Computed values

## the second transition state in the aqueous cleavage of the Hf-O bond of Hf(OH)3-OHf(OH)3 (a cluster model of HfO2) by H3PO4, 3 further explicit waters, etchant at 1 mol/L, a path on which the metal first binds the new group; at this point: Hf-O breaks
B3LYP-D4/C-PCM results
length of the Hf–O bond to the leaving group: 3.461 angstrom
imaginary frequency magnitude: 86 cm^-1